Simulation summary

* Rb4Y3NpS8 in R-3m, #166: r²SCAN+rVV10 shifted to the HSE06 gap long-wavelength limit of the optical refractive index n∞ 2.18, high-frequency relative permittivity 4.74, refractive index at 589 nm 2.40, Δn (long-wavelength limit) 0.168, birefringence value (Δn) at λ = 589 nm 0.377, lowest photon energy with direct absorption coefficient α_dir ≥ 1 μm⁻¹ 1.91 eV